Computed values

r2SCAN run on monoclinic hafnia, cobalt-for-hafnium substitution, total magnetic moment 4 μB for q = -1 and 3 μB for q = -2 (remark: the host also self-traps holes; such energies were too low in their lab check) finished: vertical emission energy for radiative hole capture at charge state -2 = 0.99 eV, optical ionization energy (vertical) for hole detrapping from charge -1 = 2.65 eV
r2SCAN run on 4H-SiC in P63mc, Pd on Si's site, on the hexagonal site of Si, net spin 0 μB at charge +2 and 1 μB at charge +1 (remark: such energies were too low in their lab check) finished: Eem for electron capture at q = +2 (vertical, if radiative) = 2.22 eV, optical ionization energy (vertical) for hole detrapping from charge +2 = 0.38 eV
r2SCAN run on corundum (aluminum oxide), interstitial rhodium atom, spin-polarized, total moment 0 μB at charge state +3 and 1 μB at charge state +2, not the lowest-energy structure but a metastable one at charge state +3 (remark: such energies were too low in their lab check) finished: Eem for electron capture at q = +3 (vertical, if radiative) = 3.03 eV, E_abs for electron photoemission to the conduction band from q = +2 (vertical) = 6.16 eV, vertical emission energy for radiative hole capture at charge state +2 = 0.99 eV, optical ionization energy (vertical) for hole detrapping from charge +3 = 4.12 eV
HSE06 run on beta-silicon nitride, interstitial platinum atom, total magnetic moment 1 μB for q = -1 and 0 μB for q = -2 (remark: one charge is never the lowest (negative U); such energies were too low in their lab check) finished: Eem for electron capture at q = -1 (vertical, if radiative) = 0.81 eV, E_abs for electron photoemission to the conduction band from q = -2 (vertical) = 2.60 eV, vertical emission energy for radiative hole capture at charge state -2 = 3.16 eV, optical ionization energy (vertical) for hole detrapping from charge -1 = 4.95 eV
HSE06 run on IGZO (InGaZnO4) in P2/m, monoclinic, silver-for-gallium substitution, no cation disorder, net spin moment per supercell 1 μB in charge state +1 and 0 μB in charge state 0 (remark: such energies were too low in their lab check) finished: Eem for electron capture at q = +1 (vertical, if radiative) = 1.85 eV, optical ionization energy (vertical) for hole detrapping from charge +1 = 1.17 eV
HSE06 run on diamond cubic silicon in Fd-3m, cubic, substitutional selenium, total magnetic moment 0 μB for q = +2 and 1 μB for q = +1 (remark: such energies were too low in their lab check) finished: Eem for electron capture at q = +2 (vertical, if radiative) = 0.58 eV, E_abs for electron photoemission to the conduction band from q = +1 (vertical) = 0.63 eV, vertical emission energy for radiative hole capture at charge state +1 = 0.51 eV, optical ionization energy (vertical) for hole detrapping from charge +2 = 0.56 eV
r2SCAN run on monoclinic ZrO2 in P21/c, Te on O's site, on the O site with 3 Zr neighbours at a mean 2.09 Å, net spin 1 μB at charge +1 and 0 μB at charge 0 (remark: it has rearranged away from the named sites; one charge is never the lowest (negative U); such energies were too low in their lab check) finished: Eem for electron capture at q = +1 (vertical, if radiative) = 1.17 eV, E_abs for electron photoemission to the conduction band from q = 0 (vertical) = 3.05 eV
HSE06 run on monoclinic gallium(III) oxide, manganese-for-gallium substitution, Ga site with O coordination number 6 and average bond distance 2.00 Å, supercell moment 4 μB for charge 0, 5 μB for charge -1 (remark: the host also self-traps holes; such energies were too low in their lab check) finished: vertical emission energy for radiative hole capture at charge state -1 = 1.99 eV
DD-r2SCAN run on hexagonal gallium nitride, interstitial fluorine atom, total magnetic moment 1 μB for q = 0 and 0 μB for q = -1 (remark: one charge is never the lowest (negative U); such values missed their lab check) finished: Eem for electron capture at q = 0 (vertical, if radiative) = 0.74 eV, optical ionization energy (vertical) for hole detrapping from charge 0 = 2.96 eV
r2SCAN run on HfZrO4 in Pc, Pt on Hf's site, net spin 0 μB at charge -2 and 1 μB at charge -3, in a metastable form at charge -3 (remark: one charge is never the lowest (negative U); the host also self-traps holes; such energies were too low in their lab check) finished: vertical emission energy for radiative hole capture at charge state -3 = 2.62 eV
DD-r2SCAN run on alpha-quartz silica in P3221, trigonal, tin-for-silicon substitution adjacent to an oxygen vacancy, total magnetic moment 1 μB for q = +1 and 0 μB for q = 0 (remark: one charge is never the lowest (negative U); such values missed their lab check) finished: Eem for electron capture at q = +1 (vertical, if radiative) = 4.48 eV, E_abs for electron photoemission to the conduction band from q = 0 (vertical) = 9.53 eV, vertical emission energy for radiative hole capture at charge state 0 = 1.05 eV, optical ionization energy (vertical) for hole detrapping from charge +1 = 6.11 eV
HISS run on sinoite (disilicon dinitride oxide), silicon vacancy, spin-polarized, total moment 0 μB at charge state 0 and 1 μB at charge state -1, not the lowest-energy structure but a metastable one at charge state 0 (remark: a lower electronic state was found; one charge is never the lowest (negative U); such values missed their lab check) finished: Eem for electron capture at q = 0 (vertical, if radiative) = 3.19 eV, optical ionization energy (vertical) for hole detrapping from charge 0 = 4.24 eV
DD-r2SCAN run on bixbyite In2O3 in Ia-3, Mo on In's site, on the In site with 6 O neighbours at a mean 2.19 Å, net spin 1 μB at charge +2 and 2 μB at charge +1, in a metastable form at charge +2 (remark: such values missed their lab check) finished: Eem for electron capture at q = +2 (vertical, if radiative) = 0.13 eV, E_abs for electron photoemission to the conduction band from q = +1 (vertical) = 2.01 eV
HSE06 run on wurtzite aluminum nitride in P63mc, hexagonal, beryllium-for-aluminum substitution adjacent to an aluminum vacancy, spin-polarized, total moment 1 μB at charge state +1 and 0 μB at charge state 0, not the lowest-energy structure but a metastable one at charge state +1 (remark: the same atoms are lower as another defect; may be a broken-symmetry spin state; the spin is unsure; such energies were too low in their lab check) finished: Eem for electron capture at q = +1 (vertical, if radiative) = 4.04 eV, optical ionization energy (vertical) for hole detrapping from charge +1 = 1.55 eV